DFT results

Formula; Method; Stacking-fault energy slope [mJ/m² per at.%]; γSF of the pure metal [mJ/m²]; Lattice volume expansion per solute atom [Å3]
Bi in Ag; DFT (r2SCAN); -2.891; 18.212; 12.778
Fe impurity in Ru; DFT (r2SCAN); -18.061; 702.062; -1.181
Li in Au; DFT (r2SCAN); 0.911; 32.428; -3.859
Cr impurity in Cu; DFT (r2SCAN); -0.005; 51.074; 3.878
S in Au; DFT (r2SCAN); -1.276; 32.428; 5.028
Br impurity in Au; DFT (r2SCAN); -4.973; 32.428; 8.765
Ga impurity in Au; DFT (r2SCAN); -2.522; 32.428; -1.578
In impurity in Ag; DFT (r2SCAN); -1.370; 18.212; 4.153